a free-standing (101) film of 6 cation layers cut from polar orthorhombic (Pmn21) HfO2, indexed on a 3.4 × 5.1 × 3.8 Å cell, 1×2 cell, with 1 × (O²⁻ added on the positive face and O²⁻ taken off on the negative face) per 52 Å² cell by r2SCAN+rVV10 (remark: not checked against measurements; it may have no barrier to the lower form; only metastable) → mean Bader charge of the cations in cation layer 1 from the face the polarization points toward 2.58 e, mean Bader charge of the cations in cation layer 2 from the face the polarization points toward 2.65 e, mean Bader charge of the cations in cation layer 3 from the face the polarization points toward 2.65 e, mean Bader charge of the cations in cation layer 4 from the face the polarization points toward 2.65 e, mean Bader charge of the cations in cation layer 5 from the face the polarization points toward 2.65 e, mean Bader charge of the cations in cation layer 6 from the face the polarization points toward 2.57 e